First-principles data

With HSE06 hybrid DFT, we obtain for YGdKCl4 in #1 a calculated least direct gap of 1.24 eV. With HSE06 hybrid DFT, we obtain for Co2Si3O8 in I212121 a calculated least direct gap of 4.10 eV. Calculations on (NO2)Cu2F5 in C2/c with HSE06 hybrid DFT yield a calculated least direct gap of 3.55 eV. With HSE06 hybrid DFT, we obtain for CO2 in P42/mnm a calculated least direct gap of 8.80 eV. With r2SCAN+rVV10, we obtain for NiZnSb2S5 in #8 a calculated least direct gap of 0.95 eV. With r2SCAN+rVV10, we obtain for O12Al12F48 in #2 a calculated least direct gap of 1.48 eV. Calculations on TiPbO4 in #14 with r2SCAN+rVV10 yield a calculated least direct gap of 1.52 eV. Calculations on PbSr4Te5 in #87 with HSE06 hybrid DFT yield a calculated least direct gap of 2.44 eV. With HSE06 hybrid DFT, we obtain for MnNaP in #166 a calculated least direct gap of 1.74 eV. Calculations on HBO2 in P212121 with HSE06 hybrid DFT yield a calculated least direct gap of 9.22 eV. With r2SCAN+rVV10, we obtain for Mg2CrO5H2 in #57 a calculated least direct gap of 0.69 eV. Calculations on V2TiO4 in #186 with r2SCAN+U yield a calculated least direct gap of 1.38 eV. With HSE06 hybrid DFT, we obtain for MoNi2O5 in #141 a calculated least direct gap of 2.31 eV and a calculated band gap with spin-orbit coupling of 2.01 eV. Calculations on Ag6O7Se2 in #166 with HSE06 hybrid DFT yield a calculated least direct gap of 2.49 eV, a density of 6.23 g/cm³ and an energy above competing phases of 85 meV/atom. Calculations on Mg3Cs4F10 in #64 with HSE06 hybrid DFT yield a calculated least direct gap of 8.57 eV. With HSE06 hybrid DFT, we obtain for VS in Pmmn a calculated least direct gap of 2.42 eV. With HSE06 hybrid DFT, we obtain for ZnCu2O4 in #13 a calculated least direct gap of 2.19 eV. Calculations on TaBa2O5 in #1 with r2SCAN meta-GGA yield a calculated least direct gap of 3.92 eV. Calculations on TiSc2MgS6 in #148 with HSE06 hybrid DFT yield a calculated least direct gap of 2.14 eV. Calculations on ZrCu2GeO6 in #73 with r2SCAN meta-GGA yield a calculated least direct gap of 1.32 eV. Calculations on SmCs3Sb2 in #49 with HSE06 hybrid DFT (remark: 4f levels left out) yield a calculated least direct gap of 1.37 eV and a calculated band gap with spin-orbit coupling of 1.33 eV. With r2SCAN meta-GGA, we obtain for Au2Sr3O4 in #14 a calculated least direct gap of 2.72 eV. Calculations on NbZnF6 in #194 with r2SCAN meta-GGA yield a calculated least direct gap of 0.80 eV. Calculations on Bi4Zn3Ba3 in #186 with r2SCAN meta-GGA yield a calculated least direct gap of 0.32 eV.